The band of the symmetric Ru-C stretch of CH bonded to two C and Ru (one mode per cell) at the reacting site after the step Ru(EtCp)2 → C14H17Ru* + H* (Ru(EtCp)2 dissociates at a C-H bond of an ethyl's CH3) on clean Ir(111) (1.0 nm² cell) was studied in r2SCAN+rVV10 (remark: the product may have lower forms), where its d_avg of the bonds involved in the stretching mode equals 2.180 angstrom, its Cartesian harmonic force constant k coupling the two atoms along their bond equals 6.3 eV/Å² and its relative contribution of the named vibration to the band equals 52 %.
The band of the Si-H stretch of SiH bonded to three Si (4 modes per cell) beside the reacting site before the step SnCl4(g) → SnCl3* + Cl* (at two bonded surface atoms (bare Si and bare Si)) on H-terminated Si(110) (apart from the reaction site) (1.3 nm² cell) was studied in rev-vdW-DF2, where its d_avg of the bonds involved in the stretching mode equals 1.508 angstrom.
Within r2SCAN+rVV10, the band of the O-H stretch of weakly hydrogen-bonded OH bonded to Si (the lower in wavenumber of 2 such; 2 modes per cell) at the reacting site after the step O-H* + RuCpEt(CO)2 → O-Ru(C5H5)(CO)2* + C2H6 on α-cristobalite SiO2(101) with 4.9 single silanols per nm² (1.6 nm² cell) (remark: the product may have lower forms) is found to have a d_avg of the bonds involved in the stretching mode of 0.965 angstrom, a Cartesian harmonic force constant k coupling the two atoms along their bond of 48.4 eV/Å² and a d(H···O) of 2.45 angstrom.
Within rev-vdW-DF2, the band of the C-H stretch of CH2 bonded to C and Ga (mixed with the C-H stretch of CH3 bonded to C; the higher in wavenumber of 2 such; one mode per cell) at the reacting site after the step O-H* + GaEt3 → O-GaEt2* + C2H6 on hydroxylated monoclinic HfO₂(1̄11) with terminal and bridging OH densities of 2.3 and 2.3 nm⁻² respectively (1.3 nm² cell) (remark: the product may have lower forms) is found to have a d_avg of the bonds involved in the stretching mode of 1.105 angstrom.
Within r2SCAN+rVV10, the band of the Mo-C stretch of C bonded to three Mo, O and Ru (one mode per cell) at the reacting site after the step Ru(dmbd)(CO)3 → Ru(dmbd)(CO)2* + CO* (dmbd = 2,3-dimethylbutadiene) on clean Mo(110) (1.1 nm² cell) (remark: the product may have lower forms) is found to have a d_avg of the bonds involved in the stretching mode of 2.187 angstrom, a Cartesian harmonic force constant k coupling the two atoms along their bond of 3.8 eV/Å² and a relative contribution of the named vibration to the band of 23 %.
The band of the O-H stretch of weakly hydrogen-bonded OH bonded to Ga (the lower in wavenumber of 2 such; 5 modes per cell) on GaN(0001) slab with its topmost Ga atoms present as 75% Ga–OH and 25% Ga–H₂O (1.0 nm² cell) was studied in rev-vdW-DF2 (remark: the slab has an unscreened polarization field), where its d_avg of the bonds involved in the stretching mode equals 0.981 angstrom.
Within PBEsol, the band of the symmetric N-H stretch of hydrogen-bonded NH2 bonded to Hf and Si (one mode per cell) at the reacting site after the step N-H* + HfI4 → N-HfI3* + HI on β-Si3N4(0001) with 6.0 NH2 and 6.0 NH per nm² (1.5 nm² cell) (remark: the product may have lower forms) is found to have a d_avg of the bonds involved in the stretching mode of 1.031 angstrom.
The band of the O-H stretch of weakly hydrogen-bonded OH bonded to two Al (one mode per cell) at the reacting site after the step O-SiMe3* + TiCl4 → O-TiCl3* + SiMe3Cl (earlier: SiMe3(NMe2) binds at O-H and loses NMe2 as HNMe2) on hydroxylated α-Al2O3(0001), with 15.3 bridging OH per nm² (1.4 nm² cell) was studied in rev-vdW-DF2 (remark: the product may have lower forms), where its d_avg of the bonds involved in the stretching mode equals 0.981 angstrom.
Within r2SCAN+rVV10, the band of the antisymmetric C-H stretch of CH3 bonded to three Ru (2 modes per cell) at the reacting site after the step GaMe3 → GaMe2* + Me* on clean Ru(0001) (1.0 nm² cell) (remark: the product may have lower forms) is found to have a d_avg of the bonds involved in the stretching mode of 1.116 angstrom and a Cartesian harmonic force constant k coupling the two atoms along their bond of 24.9 eV/Å².
The band of the antisymmetric C-H stretch of CH3 bonded to Al and Rh (2 modes per cell) at the reacting site before the step Cl* + AlMe2* → AlMe2Cl (earlier: AlMe2Cl monomer dissociates at its bond to Cl) on bare Rh(111) (1.0 nm² cell) was studied in r2SCAN+rVV10, where its d_avg of the bonds involved in the stretching mode equals 1.098 angstrom and its Cartesian harmonic force constant k coupling the two atoms along their bond equals 28.9 eV/Å².
Within rev-vdW-DF2, the band of the W-O stretch of O bonded to C and W (mixed with the symmetric W-C stretch of C bonded to Mo, O and three W; 2 modes per cell) at the reacting site after the step Mo(CO)6 → Mo(CO)5* + CO* on clean W(110) (1.1 nm² cell) (remark: the product may have lower forms) is found to have a d_avg of the bonds involved in the stretching mode of 2.082 angstrom.
The band of the Ga-O stretch of O bonded to Ga and Mo (mixed with the Mo-O stretch of O bonded to Ga and Mo; one mode per cell) at the reacting site before the step O-MoO2Cl* + H2O → O-MoO2(OH)* + HCl (earlier: MoO2Cl2 binds at O-H and loses Cl as HCl) on amorphous InGaZnO₄ with a surface OH density of 6.9 nm⁻² (1.2 nm² cell) was studied in rev-vdW-DF2 (remark: one small patch, and a learned potential made the glass), where its d_avg of the bonds involved in the stretching mode equals 1.846 angstrom.
The band of the S-H stretch of SH bonded to Zn (one mode per cell) at the reacting site before the step S-H* + MoO2Cl2 → S-MoO2Cl* + HCl on zincblende ZnS(110) surface with one H₂S adsorbed per surface Zn atom and 1/3 of the molecules dissociated to SH + H (1.2 nm² cell) was studied in r2SCAN+rVV10, where its d_avg of the bonds involved in the stretching mode equals 1.344 angstrom and its Cartesian harmonic force constant k coupling the two atoms along their bond equals 25.0 eV/Å².